Computed values

With HSE06, we obtain for monoclinic Sr$_{2}$CdO$_{2}$I$_{2}$ in C2/m, no. 12 a calculated bandgap of 4.13 eV.

With HSE06, we obtain for rhombohedral BaSrScBiO$_{6}$ in R3, no. 146 a ΔE$_{f}$ of -2.51 eV/atom.

Calculations on tetragonal MgTaBi in P4/nmm, no. 129 (on the lattice of MgHfBi) with LAK yield an electronic DOS in a window of about ±0.2 eV centered on the Fermi energy of 0.546 states/eV per atom.

With MN15-L, we obtain for tetragonal Li$_{2}$BaCrO$_{4}$ in I$\bar{4}$2m, no. 121 (spins parallel) a highest spin magnetic moment among all atomic sites of 2.146 μ_B.

Calculations on orthorhombic Zn$_{6}$SSe$_{2}$Te$_{3}$ in Pmm2, no. 25 with r2SCAN yield a mean atomic volume of 25.0 Å3/atom.

With HSE06, we obtain for trigonal VZrS$_{2}$Se$_{2}$ in P$\bar{3}$m1, no. 164 (at 2 GPa) a net magnetic moment μ of 0.17 Bohr magnetons per atom.

Calculations on rhombohedral FeCl$_{2}$F$_{6}$ in R$\bar{3}$, no. 148 (at 4.5 GPa) with SCAN+rVV10 yield an electronic DOS in a window of about ±0.2 eV centered on the Fermi energy of 0.563 states/eV per atom, a spin polarization near E$_{F}$ of 99.98 % and a highest spin magnetic moment among all atomic sites of 2.321 μ_B.

With PBEsol, we obtain for monoclinic Co$_{2}$Sn$_{3}$ in C2/m, no. 12 an electronic DOS in a window of about ±0.4 eV centered on the Fermi energy of 0.652 states/eV per atom and an E − E(P63/mmc) of 89.61 meV atom⁻¹.

With PBEsol, we obtain for rhombohedral CoAgAu$_{5}$ in R3m, no. 160 an electronic DOS in a window of about ±0.2 eV centered on the Fermi energy of 0.584 states/eV per atom, a spin polarization near E$_{F}$ of -52.49 % and a highest spin magnetic moment among all atomic sites of 1.856 μ_B.

Calculations on tetragonal Pt$_{4}$Ni$_{5}$ in I4/mmm, no. 139 (-0.8% biaxial strain in the (001) plane) with PBEsol yield a mean atomic volume of 12.5 Å3/atom.

Calculations on Mg2GdNi9 in R-3m with PBEsol+U+SOC yield a calculated bandgap of 0.00 eV.

With r2SCAN, we obtain for orthorhombic MnAl$_{6}$ (+1.2% shear strain between [001] and [100]) a mean nearest-neighbour (NN) spacing of 2.478 Å, a minimum first-shell distance around Mn of 2.414 Å and a longest Mn bond length in the first coordination shell of 2.612 Å.